Calculated properties

Compound; Case; Functional; Remark; Result
SiO2 on the polar faces of 4H-SiC; "added Si atom (bonded to 4 Si at 2.18 to 2.21 Å; 0.4 Å into the 4H-SiC from the interface at the C face (000-1) of 4H-SiC) at Si on C's site (charge 0; 0.4 Å into the 4H-SiC from the interface at the C face (000-1) of 4H-SiC) in a stack"; HSE06 ΔSCF; "atoms' shifts narrowly missed their lab check; one small model of the interface; the frozen core made Si's shifts 12% too large in test molecules"; E_B(Si 2p) − ⟨E_B⟩(Si 2p inside defect-free 4H-SiC) -2.56 eV
SiO2/Si(001) interface; "Si atom (bonded to 1 H at 1.45 Å and 3 O at 1.62 to 1.65 Å; bonded to the added H; 1.9 Å into the amorphous SiO2 from the interface) at a regular Si-Si bond with added 2 H (charge 0; 1.2 Å into the amorphous SiO2 from the interface) in a stack"; PBEsol ΔSCF on HSE06 geometries; "atoms' shifts narrowly missed their lab check; one small model of the interface; the frozen core made Si's shifts 12% too large in test molecules"; "XPS binding-energy shift of Si 2p from the same atom's defect-free value 0.35 eV; initial-state Si 2p binding energy shift relative to the same atom in the defect-free structure -0.26 eV; contribution of final-state screening to the silicon 2p XPS shift compared with the same atom without the defect 0.61 eV"